Formula & Theory & Remark & Result \\
\hline
the Σ77 (645)[11-2] symmetric tilt grain boundary in bcc W & RPBE & the same calculation in r2SCAN missed its lab check & specific grain boundary energy 2.414 J/m2 \\
Σ31 (7-32)[11-2] symmetric tilt grain boundary in fcc Cu & RPBE & the same calculation in r2SCAN missed its lab check; a lower structure may exist; may depend on the cell's size & specific grain boundary energy 0.646 J/m2 \\
Σ13 CSL boundary in fcc Ir (symmetric tilt, (320) plane, [001] axis) & r2SCAN & this method missed its lab check & interfacial energy of the grain boundary 1.956 J/m2; interface excess volume per area 0.36 Å \\
Σ31 (7-32)[11-2] symmetric tilt grain boundary in fcc Rh & RPBE & the same calculation in r2SCAN missed its lab check & specific grain boundary energy 1.201 J/m2 \\